- Mg4AuCu2Al (C2/m), +2.25% shear strain between [100] and [010]: PET-OMat-S (machine-learned potential) (remark: doubtful) elastic strain energy 0.827 meV per atom, shear stress 0.686 GPa
- Re6CoNi (P-6m2), on the lattice of Cu6CoNi: r²SCAN density of states within about 0.2 eV of the Fermi energy 0.696 states/eV per atom
- Zr2AuGa3 (R-3m), +2.4% biaxial strain in the (11-20) plane: rSCAN density of states within about 0.2 eV of the Fermi energy 0.515 states/eV per atom
- Ag3AuSb4Te4 (P-1), P-1 order with 50% unlike pairs: r²SCAN (remark: doubtful: it includes the strain energy of another functional's geometry) formation enthalpy -0.02 eV per atom
- Fe5Co2Pt (R3m), +4.5% biaxial strain in the (0001) plane: PBEsol+DMFT long-time d-shell moment in the paramagnet (maximum over sites) 2.436 μB, maximum equal-time d-shell moment 2.700 μB
- MnWN2 (P63/mmc): r²SCAN (remark: doubtful) θD from the mean sound velocity 521.1 K
- Mo3RuCN (Imm2), +0.5% uniaxial strain along [100]: GGA-PBEsol (remark: doubtful: the average over energy may be far from the value at the Fermi level itself, and can even change the other way) density of states within about 0.2 eV of the Fermi energy 0.657 states/eV per atom
- α-cristobalite SiO2 (P41212), +3% shear strain between [001] and [110]: HSE06+BSE Eb^exc of the direct-exciton ground state 1.366 eV, RI at 589 nm (incl. excitons) 1.566; vs experimental value: unstrained SiO2 (keatite, P41212): refractive index = 1.52 (at 589 nm, mean index); unstrained SiO2 (α-quartz, P3121): exciton binding energy = 0.6 eV (single crystal, approximate, absorption edge minus first exciton peak)
- AlB2-type NbB2 (P6/mmm), +3.6% biaxial strain in the (10-10) plane, other dimensions held: r²SCAN mean nearest-neighbour (NN) spacing 2.021 Å, shortest B–X distance (X in the first shell) 1.790 Å, distance from B to its farthest first-shell neighbor 1.841 Å
- C18H19Br2FeN6O3S2 (Cc): LDA+U magnetic moment per atom 0.10 μB per atom
- MgCdIn4Se8 (R3m): PET-OMat-S (machine-learned potential) lowest optical phonon frequency at Γ (imaginary shown as negative) 26.57 1/cm
- ScInAl2O6 (Cm): GGA-PBEsol lowest optical phonon frequency at Γ (imaginary shown as negative) 93.12 1/cm, mean high-frequency relative permittivity 4.058, mean long-wavelength refractive index 2.014